r²SCAN run on cobalt substituting for Sc at the Σ11 (113)[1-10] symmetric tilt grain boundary in L1₂ Al3Sc, 1.81 solute atoms per nm² finished: minimum Co-Al distance = 2.42 Å, minimum Co-Sc distance = 2.91 Å, Bader-analysis charge state of the cobalt solute (negative = electrons gained) = -1.82 e, increase in normal expansion over the pure, solute-free grain boundary = -0.20 Å